compound & symmetry & case & functional & remark & defect formation enthalpy ΔHf [eV] \\
\hline
lithium fluoride (LiF) & Fm-3m & neutral V_{F}, supercell size: 54 atoms, chemical potential limit: Li-rich & PBE & - & 1.0 \\
MoGeSi & Pnma & neutral H_{i}, 24-atom supercell, elemental reference states & PBE & doubtful: it includes the strain energy of another functional's geometry & 0.8 \\
W2S3Se & P3m1 & neutral O interstitial, 24-atom cell, from the pure elements & r2SCAN & doubtful: it includes the strain energy of another functional's geometry & 1.0 \\
LaAlO3 & I4/mcm & neutral Al vacancy, 40-atom cell, from the pure elements & PBE & - & 11.7 \\